- bare Ru(0001) surface, reaction [C5H6O2]H* + HfCpCl3 → [C5H6O2]Hf(C5H5)Cl2* + HCl (HfCpCl3 = trichloro(cyclopentadienyl)hafnium) at a full inhibitor layer of acetylacetone (enol) (bound by Hacac → C5H7O2* + ½ H2; 2.5 per nm²), simulation cell cross-section 1.57 nm²: optB88-vdW//r2SCAN+rVV10 (remark: not checked against measurements; from a constrained structure, not a true saddle; the products lie above the transition state) ETS relative to the separated reactants -0.13 eV